Computed values

[r²SCAN+rVV10] KNa₂GdI₆ (C2): Gd spin moment magnitude (with SOC) = 6.98 μB, total spin magnetization with SOC = 6.98 μB per formula unit
[r²SCAN+rVV10] SbSe₆IF₆ (P2/c): VB1–VB2 splitting = 0.00 eV
[r²SCAN+U+rVV10 shifted to the HSE06 gap] CsTlVCl₆ (C2): calculated absorption edge offset above E_g = 0.02 eV, E_onset (direct absorption, α = 10/μm) = 1.76 eV, direct-transition absorption coefficient α(589 nm) = 9.6 per μm, maximum theoretical PV efficiency for a 0.5-micrometer-thick absorber (direct absorption only) = 28.1 %
[r²SCAN+U+rVV10] Tl2SrMnCl6 (R-3): number of electrons in occupied 6s states per Tl atom = 2.0, occupied Tl 6s band centre relative to the VBM = -3.04 eV, number of electrons in occupied 6p states per Tl atom = 0.7, number of electrons in occupied 3d states per Mn atom = 5.2, occupied Mn 3d band centre relative to the VBM = -2.42 eV, number of electrons in occupied 3p states per Cl atom = 5.6